Computed values

At the GGA-PBEsol level, orthorhombic Ti2ReSi(211) surface [Ama2] shows a surface energy of 2.40 J/m².